We ran r2SCAN+rVV10 on polar orthorhombic (Pca21) Hf0.5Zr0.5O2 with Y on 6.25% of the cation sites and compensating vacancies on 1.56% of the O sites (clamped to the polar phase's (001) plane at +1% biaxial strain, in its own lowest orientation, one quasi-random Hf15Zr15Y2O63 cell) and found that its effective coordination number of yttrium is 6.3, its mean interatomic distance from Y to its bonded neighbors is 2.262 angstrom, its effective coordination number of hafnium is 6.7, its mean interatomic distance from Hf to its bonded neighbors is 2.134 angstrom, its effective coordination number of zirconium is 6.6 and its mean interatomic distance from Zr to its bonded neighbors is 2.145 angstrom. When the intermediate in the aqueous oxidation of the Ge-H bond of GeH(SiH3)F-H (a cluster model of SiGe) by HO2⁻ (3 further explicit waters, etchant at 1 mol/L, multistep oxidation; at this point: adduct) is calculated with B3LYP-D4/C-PCM, the Ge–H(leaving group) distance is 1.539 angstrom, the interatomic distance between Ge and O in the new bond is 2.018 angstrom and the new bond–leaving group bond angle is 86 °. When an In atom (bonded to 6 O; 3.59 Å from the defect) at an O vacancy (charge 0; the missing O was bonded to 2 Ga and 1 Zn; nearest metals Ga at 1.4 Å, Ga at 1.5 Å, Zn at 2.8 Å, In at 2.9 Å and In at 3.4 Å) in InGaZnO₄ with an amorphous structure is calculated with r2SCAN (remark: not checked against measurements; a learned potential made the glass; includes a lasting rearrangement of the glass; with the core hole its sign may differ), the ΔE_B(In 1s, initial state) with respect to the pristine-film In average is -0.29 eV and the ΔE_B(In 1s, initial state) with respect to the same site in the defect-free cell is -0.09 eV. When Ga-site Sc at the (112̄0) prism-plane stacking fault in hexagonal gallium nitride [P6₃mc] (1/2[11̄01] translation, in the 0 charge state) is calculated with r2SCAN (remark: not checked against measurements), the E_seg at the site nearest the fault plane, negative for binding is -0.181 eV.